{"formula": "CuReO4", "sg": "Pnma", "xc": "DFT-r2SCAN", "density [g/cm³]": 6.25, "energy above competing phases [meV/atom]": 9, "cohesive energy [eV/atom]": 5.23, "expt.": "CuReO4 (phase not stated): density = 5.7 g/cm³"}